According to PBE+D3(BJ), Mo$_{2}$SSe$_{2}$Te (P2$_{1}$/m) ((001) plane strained biaxially by +2.4%) has an orientationally averaged effective hole mass (harmonic average) of 0.880 m₀, a strain energy E$_{s}$ of 13.69 meV atom⁻¹ and a direction-averaged in-plane stress σ$_{ip}$ (positive for tension) of 4.389 GPa.
At the DFT-r2SCAN level, lithium metathiogermanate (Cmc2$_{1}$) shows an orientationally averaged effective hole mass (harmonic average) of 0.722 m₀.
At the PBE+D4 level, low quartz (silica) ((0001) plane strained biaxially by +1%) (remark: doubtful: the differences between the cells may be largely numerical noise or rounding) shows an orientationally averaged effective hole mass (harmonic average) of 3.193 m₀.
At the DFT-PBEsol level, Al$_{2}$GaSb$_{3}$ (I$\bar{4}$m2) (uniaxial [001] strain of +0.5%) shows an orientationally averaged effective hole mass (harmonic average) of 0.121 m₀, a strain energy E$_{s}$ of 0.123 meV atom⁻¹ and a tension-positive uniaxial stress of 0.275 GPa.
At the DFT-r2SCAN level, Ta$_{4}$Li$_{2}$O$_{11}$ (R$\bar{3}$c) shows an orientationally averaged effective hole mass (harmonic average) of 1.375 m₀.
At the DFT-PBEsol level, an atomically thin sheet of lead selenide (in-plane strain: -1%, biaxial) shows an orientationally averaged effective hole mass (harmonic average) of 0.103 m₀, a strain energy E$_{s}$ of 2.769 meV atom⁻¹ and a mean in-plane 2D stress (positive = tensile) of -0.913 N/m.
At the DFT-PBEsol level, MnIn$_{2}$F$_{4}$ (I4/mmm) shows an orientationally averaged effective hole mass (harmonic average) of 1.147 m₀ and a maximum spin magnetic moment on a single atom of 4.521 μ_B.
According to DFT (LDA), Ga2SeS (P-6m2) (-1.2% biaxial strain in the (0001) plane) has an orientationally averaged effective hole mass (harmonic average) of 0.305 m₀, a strain energy E$_{s}$ of 3.085 meV atom⁻¹ and a direction-averaged in-plane stress σ$_{ip}$ (positive for tension) of -1.701 GPa.